DFT (r2SCAN) predicts that the (11-20) face of Mn3Co3Si2 (R3m) (3.9 Å film) has a vacuum work function of 4.10 eV. rMS-RPBEl gives the (010) surface of In4Bi (C2/m) (9.4 Å film) a vacuum work function of 3.79 eV. DFT (r2SCAN) gives the (001) face of perovskite GdMnO3 (10.6 Å film) (remark: not the ground state) a vacuum work function of 4.22 eV. r²SCAN+rVV10 gives the (10-11) face of ScCr6Ge6 (P6/mmm) (7.6 Å film) (remark: doubtful: the cells may be in different spin or electronic states, so their differences needn't come from the stated change) a vacuum work function of 4.64 eV. optB86b-vdW predicts that a 2D form of NiSe (R-3m) (3 layers) has a vacuum work function of 4.84 eV. rVV10 predicts that the (100) face of LaRh2P2 (P4/nmm) (12.5 Å film) has a vacuum work function of 4.06 eV. DFT (PBEsol) predicts that a (001)-cut slab of HfNb6Mo2 (about 9 Å thick (on the ordered crystal's own axes), with Ti for the outermost Nb) has a vacuum work function of 3.45 eV. HSEsol predicts that the (010) face of Pd5Au4Ag2 (P-1) (14.5 Å film) has a vacuum work function of 5.13 eV. r²SCAN+SOC predicts that the (100) surface of NbWMo4 (Cmm2) (4.7 Å film) has a vacuum work function of 3.94 eV. DFT (PBEsol) gives the (10-10) surface of TiIr3 (P63/mmc) (9.5 Å film) a vacuum work function of 4.49 eV. DFT (PBEsol) predicts that the (11-20) face of IrCo2AgAl4 (R-3m) (4.2 Å film) has a vacuum work function of 4.73 eV. hybrid DFT (HSE06) gives the (110) face of Fe4PtNi (Pmmm) (8.3 Å film) a vacuum work function of 4.79 eV. DFT (r2SCAN) predicts that the (100) surface of CaMgZn2Al (I-4m2) (12.6 Å film) has a vacuum work function of 3.65 eV. DFT (PBEsol) gives the (100) face of La2Cu2O5 (C2/m) (18.3 Å film) (remark: doubtful) a vacuum work function of 4.49 eV. DFT (PBEsol) gives the (100) surface of SrNi2Si2N (I4/mmm) (9.5 Å film) a vacuum work function of 3.62 eV. DFT (PBEsol) gives the (10-11) surface of Nb6Mn7 (R-3m) (4.1 Å film) a vacuum work function of 3.84 eV.